DFT results

1. LaVO4 (I41/a), (001) surface, 5.9 Å film: MACE-MPA-0 (machine-learned potential) surface energy 0.7 J/m²
2. Sr1 Zn5 (P6/mmm): DFT-PBEsol density of states within about 0.4 eV of the Fermi level 0.379 states/eV per atom
3. Au5 Hf1 (Cmmm), (010) slab, film 18.1 angstroms in thickness: vdW-DF-C09 density of states within about 0.2 eV of the Fermi level 0.487 states/eV per atom
4. HfZrSeSTe2 (C2/m): r2SCAN+D3(BJ) density 6.468 g/cm³, mean distance to the nearest neighbour 2.740 Å, lattice constant a 26.55 Å, lattice constant b 3.828 Å, lattice constant c 6.633 Å, β of the conventional cell 104.4 °
5. S3 Ti1 (P2_1/m), In-for-S substitution (site 1 of 3), 1/24 substitution: DFT-HSE06 (remark: doubtful: it includes the strain energy of another functional's geometry) substitution energy 0.9 eV
6. 4H-Ag, Ni substitutional (site 1 of 2), 1/36 substitution: DFT-r2SCAN (remark: doubtful: the k-mesh, or the interpolation on it, may be too coarse) lattice constant a 2.877 Å, lattice constant c 9.538 Å
7. Al1 In6 Sb7 (Imm2), neutral In-site vacancy (site 2 of 3), 28-atom supercell: B1WC (remark: doubtful: a missing or small moment may come from starting with too little spin, or none) net spin moment of the cell 0.000 μB, largest spin moment on one atom 0.000 μB
8. Br3 Cs1 K2 (Immm), (010) slab, film 3.4 angstroms in thickness: DFT-HSE06 ionization potential 6.5 eV
9. Hg1 O2 Sr1, (11-20) slab, t ≈ 12 Å, outermost Hg atoms replaced with Mg: DFT-HSE06 electron affinity 1.7 eV
10. Ba1 In1 Rh2, (10-10) slab, thickness: approx. 12 Å, indexing: ordered cell, substitution: Cu for outermost Rh: DFT-r2SCAN work function 3.3 eV
11. Ti3NbGe5Si3 (P2), neutral Nb-on-Ge antisite (next to 8 Ge, 2 Nb, 1 Si and 3 Ti), 36-atom cell: TM density of states within about 0.4 eV of the Fermi level 0.381 states/eV per atom
12. S4 Sb6 Te5 (C2/m): HSE06+D3 calculated smallest direct gap 0.780 eV